{"compound": "SrPdO3", "space_group": "Pnma", "method": "HSE06", "theoretical minimum direct energy gap [eV]": 1.27, "theoretical Eg^SOC [eV]": 1.27}
{"compound": "CuTaZrGeSi2Se(001) surface", "space_group": "P4/nmm", "method": "r2SCAN", "surface formation energy [J m-2]": 0.14}
{"compound": "Hg3Cd4O6(OH)Cl", "space_group": "P21/c", "method": "r2SCAN+rVV10", "formation energy per atom [eV/atom]": -0.99}
{"compound": "CsY2CuTa4O14", "space_group": "P21/c", "method": "HSE06", "magnetization M [μ_B/atom]": 0.00}
{"compound": "ordered Mg0.25Zn0.75Te", "space_group": "I-42m", "method": "NEVPT2", "Co²⁺ ⁴A_2 → ⁴T_1(F) transition energy [eV]": 0.7, "Co²⁺ ⁴T_1(P) band position [eV]": 2.27}
{"compound": "Ta3Bi2RbCs2O12", "space_group": "C2/m", "method": "r2SCAN+rVV10", "modulus of elasticity in shear [GPa]": 25, "elastic modulus [GPa]": 64}
{"compound": "Hf2ZrN4", "space_group": "Cmcm", "method": "r2SCAN", "D_calc [g cm⁻³]": 9.99, "signed distance to the hull of all other phases (positive above) [meV per atom]": -5, "cohesive energy of the solid [eV/atom]": 7.22}
{"compound": "MgYSiO4F(100) surface", "space_group": "C2/c", "method": "r2SCAN+rVV10", "VBM depth below vacuum [eV]": 6.93}